First-principles data

[HISS+SOC] WHfNa2O6 [R-3]: electron effective mass = 0.56 m0
[PBEsol+SOC] FeCsF6 [R-3m] (remark: doubtful): electron effective mass = 8.75 m0
[vdW-DF3-opt2] Zn3Sb6SeS2 [Cm] (remark: doubtful): electron effective mass = 0.25 m0
[GGA-PBEsol] Cd2Si2P3As [C2]: electron effective mass = 0.33 m0
[r2SCAN+D4] Ag2SrSe2 [P-3m1]: electron effective mass = 0.14 m0
[rev-vdW-DF2] As2S2Se [R-3m]: electron effective mass = 0.16 m0
[BEEF-vdW] SnRbH2 [C2]: electron effective mass = 0.40 m0
[GGA-PBEsol] NaHSeO4 [I-4]: electron effective mass = 0.53 m0